Computed values

| Formula | Theory | Ti-N distance in the transition state (breaking bond) [Å] | Magnitude of the transition state's imaginary frequency (rigid slab) [cm-1] | Net Bader charge on the adsorbate in the transition state [e] | Zero-point correction to the forward barrier [eV] |
|---|---|---|---|---|---|
| reaction Ti(N(CH3)2)2* → Ti(N(CH3)2)* + N(CH3)2* on Al-terminated γ-TiAl(110) | rev-vdW-DF2 | 2.94 | 125 | -0.81 | -0.04 |
| the reaction Ti(N(CH3)2)2(NH)* → Ti(N(CH3)2)2* + NH* on N/Ti-terminated TiN(100) | rev-vdW-DF2 | 3.29 | 40 | -0.81 | -0.01 |